rVV10 gives SnFBr (space group C2/m) (external pressure of 6 GPa) a frequency of the lowest Γ-point optical mode (negative values denote imaginary frequencies) of 47.69 cm-1.
r²SCAN predicts that MgCN2 (space group R-3m) (shear strain of +0.75% between the [11-20] and [1-100] directions) has a frequency of the lowest Γ-point optical mode (negative values denote imaginary frequencies) of 258.9 cm-1, an ε_∞ (isotropic average) of 3.208 and a zero-frequency electronic refractive index (directional average) of 1.791.
SevenNet-0+D3(BJ) (machine-learned potential) gives AsOCl (space group P4/nmm) a frequency of the lowest Γ-point optical mode (negative values denote imaginary frequencies) of -91.11 cm-1.
SOGGA predicts that Cu2HgSnTe4 (space group I-42m) has a frequency of the lowest Γ-point optical mode (negative values denote imaginary frequencies) of 35.63 cm-1.